HSE06 run on Sn₂As₂Te₅ (P3m1), P3m1 ordered phase, 36% dissimilar pairs finished: calculated bandgap = 0.00 eV
HSE06 run on YAgCuCd (F4̄3m) finished: calculated bandgap = 0.00 eV
HSE06 run on MnHgF₂ (C2/m), biaxially strained by +3% in the (001) plane finished: calculated bandgap = 1.08 eV
vdW-DF3-opt2 run on TiPt₂S₂Se₄ (P3̄m1), biaxially strained by -1% in the (0001) plane finished: calculated bandgap = 0.00 eV
MN15-L run on RhPt₂Cu₄Ni (I4/mmm), biaxially strained by -1% in the (001) plane finished: calculated bandgap = 0.00 eV
HSE06+D3(BJ) run on NbRe3Se6Te2 (P3m1) finished: calculated bandgap = 0.00 eV
evGW0@PBEsol run on In2Hf2O7 (C2/m) finished: calculated bandgap = 4.44 eV
HSE06 run on Zr8Fe3Pt (C222) finished: calculated bandgap = 0.00 eV
HSE06 run on ScPb₂TaO₆ (P4/mbm) finished: calculated bandgap = 2.83 eV
HSE06 run on AlCoNiCu (Pmmm) finished: calculated bandgap = 0.00 eV
PBEsol run on Ba₂LaTaO₆ (P2₁/c) finished: calculated bandgap = 3.56 eV
LDA run on K₄ThO₄ (C2/m) finished: calculated bandgap = 1.30 eV